{"formula": "Ti₅Se₃S", "sg": "Cm", "xc": "r2SCAN", "cell volume per atom [Å^3/atom]": 17.8}
{"formula": "ZrNbSn₂Se₈", "sg": "Pm", "xc": "BEEF-vdW", "remark": "doubtful: it includes the strain energy of another functional's geometry", "formation enthalpy [eV atom⁻¹]": -0.63}
{"formula": "Bi₂OS₂", "sg": "Cmc2₁", "case": "Bi-site Sn (SnBi) (3-fold site), 1 of 12 replaced", "xc": "r2SCAN", "unit-cell edge length a [Å]": 3.913, "b [Å]": 15.33, "unit-cell edge length c [Å]": 7.576, "avg. dopant–NN distance [Å]": 2.083, "relative variation of the volume per atom [%]": 0.008}
{"formula": "W₂Nb₂V₃CrC₆", "sg": "Pm", "xc": "r2SCAN", "DOS within ~0.4 eV of E_F [states/eV per atom]": 0.498}
{"formula": "TiAl₄", "sg": "I4/m", "xc": "GAM", "remark": "doubtful: it includes the strain energy of another functional's geometry", "formation enthalpy [eV atom⁻¹]": -0.22}
{"formula": "Al₆P₃As₂Sb", "sg": "Cm", "case": "neutral antisite Sb on the Al sublattice (SbAl) (site 2 of 6), 72-atom simulation cell, with respect to the elemental phases", "xc": "AM05", "remark": "doubtful: it includes the strain energy of another functional's geometry", "energy of formation [eV]": 2.33}
{"formula": "4H-niobium diselenide", "case": "Nb-site Na (NaNb) (site 1 of 3), 1 of 16 replaced", "xc": "rev-vdW-DF2", "remark": "doubtful: it includes the strain energy of another functional's geometry", "substitutional energy [eV]": 2.95}
{"formula": "SnB₂TiO₆", "sg": "R3̄", "case": "Ti-site vanadium, 1 of 4 replaced", "xc": "PBEsol+DMFT", "largest local d moment surviving at long times in the paramagnet [Bohr magnetons]": 1.007, "largest equal-time local magnetic moment of any d shell [Bohr magnetons]": 1.529}
{"formula": "SnGe₂(001) surface", "sg": "Cmcm", "case": "H-capped slab of thickness 13.7 Å", "xc": "LDA", "DOS within ~0.2 eV of E_F [states/eV per atom]": 0.056}
{"formula": "tribarium silicate (Ba₃SiO₅)", "sg": "I4/mcm", "case": "Ba-site Y (YBa) (10-fold site), 1 of 12 replaced", "xc": "HSE06", "calculated largest energy gap near the Fermi level [eV]": 4.891, "calculated E_gap (HOMO-LUMO) [eV]": 0.000}
{"formula": "arsenic telluride (As₂Te₃)", "sg": "C2/m", "xc": "PET-MAD-S 1.6+D3(BJ) (machine-learned potential)", "cell volume per atom [Å^3/atom]": 28.3}
{"formula": "lacunar spinel V₄AlS₈", "sg": "F4̄3m", "case": "S-site Br (Br_{S}) (4-fold site), 1 of 16 replaced", "xc": "PBEsol", "substitutional energy [eV]": 0.28}
{"formula": "Nb₃W₄Mo(110) surface", "sg": "P4mm", "case": "t_film = 9.0 Å", "xc": "r2SCAN", "mean nearest-neighbour distance [Å]": 2.697, "separation of the film's two opposite outermost atomic planes [Å]": 6.911, "minimum nearest-neighbour distance [Å]": 2.633}
{"formula": "TaRh₂Ni", "sg": "P4/mmm", "case": "neutral antisite Rh on the Ni sublattice (RhNi), 32-atom simulation cell", "xc": "r2SCAN", "average outward displacement of the defect's nearest neighbors [Å]": 0.023, "maximum change in position of a host atom [Å]": 0.032}
{"formula": "MgMnSi(100) surface", "sg": "P4/nmm", "case": "t_film = 7.6 Å", "xc": "BEEF-vdW", "magnetization M [μB per atom]": 0.73}
{"formula": "In₃Al₄As₄Sb₃", "sg": "P1", "case": "neutral antisite Sb on the In sublattice (SbIn) (next to 4 Sb), 42-atom simulation cell, with respect to the elemental phases", "xc": "PBEsol", "energy of formation [eV]": 1.28}
{"formula": "H₂VSeO₅", "sg": "P1̄", "case": "O-site S (S_{O}) (next to 1 Se and 2 V), 1 of 20 replaced", "xc": "rVV10", "total spin magnetic moment of the cell [Bohr magnetons]": 4, "largest atomic spin magnetic moment [Bohr magnetons]": 0.726}
{"formula": "AgCu₃", "sg": "P4/nmm", "xc": "PBEsol", "formation enthalpy [eV atom⁻¹]": 0.05}
{"formula": "Ti₃Rh₂Pd(110) surface", "sg": "P4/mmm", "case": "t_film = 8.2 Å", "xc": "r2SCAN", "DOS within ~0.2 eV of E_F [states/eV per atom]": 1.079}
{"formula": "Zr₆MnS₂", "sg": "P31m", "case": "neutral antisite Mn on the S sublattice (MnS), 27-atom simulation cell, with respect to the elemental phases", "xc": "HSE06", "remark": "doubtful: it includes the strain energy of another functional's geometry", "energy of formation [eV]": 4.55}
{"formula": "BaAu2Ga2", "sg": "I4/mmm", "case": "(100) surface, 9.1 Å film", "xc": "WC", "DOS within ~0.2 eV of E_F [states/eV per atom]": 0.668}
{"formula": "VTaC2", "sg": "C2/m", "xc": "r2SCAN", "unit-cell edge length a [Å]": 13.35, "b [Å]": 3.062, "unit-cell edge length c [Å]": 6.101, "mass density [g/cc]": 10.51, "mean nearest-neighbour distance [Å]": 2.116, "angle β between the conventional lattice vectors a and c [degrees]": 103.4}
{"formula": "Pd₁₃Ni₂(010) surface", "sg": "P1̄", "case": "t_film = 12.6 Å", "xc": "r2SCAN", "mean nearest-neighbour distance [Å]": 2.651, "separation of the film's two opposite outermost atomic planes [Å]": 11.94, "minimum nearest-neighbour distance [Å]": 2.548}
{"formula": "Cu₃Nb₂O₈", "sg": "P1̄", "xc": "PBEsol+DMFT", "remark": "not the ground state", "largest local d moment surviving at long times in the paramagnet [Bohr magnetons]": 0.928, "largest equal-time local magnetic moment of any d shell [Bohr magnetons]": 0.979}